α-cristobalite SiO2(101) with 4.9 single silanols per nm², reaction O-ZnMe* + O3 → O-Zn(OOOMe)* (oxidant's insertion; following O-H* + ZnMe2 → O-ZnMe* + CH4; the grafted Zn is bonded to one O of the surface), 1.63 nm² cell | rev-vdW-DF2//r2SCAN+rVV10 (remark: not checked against measurements; a spin crossing wasn't calculated; its electronic state is in doubt; one determinant describes ozone poorly; the surface has already gained unpaired spins) | activation barrier (from the adsorbed state): 0.03 eV | overall barrier (largest rise from any state to a later one): 0.03 eV